1. InGaZnO<sub>4</sub> with an amorphous structure, O atom (neighbours In at 2.05 Å (which has 5 O), In at 2.09 Å (6 O), In at 2.16 Å (6 O); 2.6 Å from the defect) at interstitial H (charge -1; as H on metal; nearest metals In at 1.7 Å, Ga at 2.4 Å, In at 2.6 Å, In at 3.1 Å and In at 3.2 Å): LAK ΔSCF on r²SCAN geometries (remark: not checked against measurements; a learned potential made the glass; usually not the lowest form at this charge; without the cell's charged background, about 0.2 eV higher per unit of positive charge) O 1s chemical shift in binding energy, referenced to the average of all O sites in the defect-free film -0.56 eV
2. gas-phase ion-pair formation e⁻ + SeH(iPr) → SeH⁻ + iPr⁺ + e⁻: r²SCAN-D4//ωB97X-D3(BJ) (remark: not checked against measurements) thermochemical reaction threshold ΔE(0 K) 7.66 eV